DFT results

| formula | symmetry | method | remark | B0 [GPa] | experiment |
|---|---|---|---|---|---|
| ordered Cd0.4Zn0.6Se0.8Te0.2 | Imm2 | Stillinger-Weber (force field) | - | 61 | - |
| Ca3Zn6As3BiP2 | P31m | PET-OMat-S (machine-learned potential) | - | 54 | - |
| MgZnSnO4 | Imma | r2SCAN+D3(BJ)-ATM | - | 169 | - |
| WSiGe | Pmmn | PET-OMat-S (machine-learned potential) | - | 186 | - |
| La2YScO6 | Pm | MACE-MPA-0 (machine-learned potential) | - | 79 | - |
| ordered Al0.875Ga0.125P0.25As0.75 | Imm2 | GFN1-xTB (tight binding) | - | 67 | - |
| ordered MoS1.75Se0.25 | P3m1 | PET-OMat-S+D3(BJ) (machine-learned potential) | - | 59 | - |
| AlGa3Sb2As2 | Fmm2 | GGA-PBE | - | 50 | - |
| Co4HfZrSi3Ge | Amm2 | MACE-MPA-0 (machine-learned potential) | - | 181 | - |
| Zn4SSeTe2 | P3m1 | Stillinger-Weber (force field) | - | 86 | - |
| In3P2As | I-4m2 | GGA-PBEsol | - | 63 | - |
| ordered Sc0.5In0.5N | R-3m | GGA-PBEsol | - | 198 | - |
| ordered Cd0.5Hg0.5S0.125Se0.125Te0.75 | Pmm2 | MACE-MPA-0+D3(BJ) (machine-learned potential) | - | 41 | - |
| ordered Ta0.5Nb0.5As0.5P0.5 | Imm2 | PET-OMat-S (machine-learned potential) | - | 181 | - |
| BaCu2B2O6 | I4/mcm | MACE-MPA-0 (machine-learned potential) | not the ground state | 56 | - |
| CuAu-ordered GaP0.5As0.5 | - | SevenNet-0 (machine-learned potential) | - | 68 | - |
| Ag3Au2CuSn6 | R-3 | PET-OMAD-S (machine-learned potential) | - | 74 | - |
| zinc-blende Si0.5Ge0.5 | F-43m | GGA-PBE | - | 74 | - |
| Mo3Al | Immm | SevenNet-l3i5 (machine-learned potential) | - | 215 | - |
| ordered Mg0.6Zn0.4O | C2/m | rigid-ion Morse (force field) | - | 176 | - |
| ordered SrSe0.5S0.5 | P4/mmm | GGA-PBE | - | 45 | - |
| Cd3Zn2Se4Te | Cm | Stillinger-Weber (force field) | - | 58 | - |
| ordered LiGaTe1.5Se0.5 | Fmm2 | PET-OMat-S (machine-learned potential) | - | 30 | - |
| Al2GaTe2S2 | Pm | PET-OMat-S (machine-learned potential) | - | 24 | - |
| CoAuAl3 | P3m1 | PET-OMat-S (machine-learned potential) | - | 123 | - |
| ThMn2Ge2 | I4/mmm | GGA-PBEsol | - | 145 | - |
| rock-salt AlP | Fm-3m | PET-OMat-S (machine-learned potential) | - | 96 | AlP (F-43m): bulk modulus 95 GPa |
| In2GaAl3P6 | Cm | PET-OMat-S+D3(BJ) (machine-learned potential) | - | 78 | - |
| ordered Sn0.2Si0.3Ge0.5 | C2 | MACE-MPA-0 (machine-learned potential) | - | 61 | - |
| ordered Al0.625In0.125Ga0.25Te0.375Se0.625 | Pm | MACE-MPA-0+D3(BJ) (machine-learned potential) | - | 28 | - |
| Ta2Nb3WC6 | C2/m | PET-OMAD-S (machine-learned potential) | - | 295 | - |
| CoNi4Al5 | Cmmm | MACE-MPA-0 (machine-learned potential) | - | 174 | - |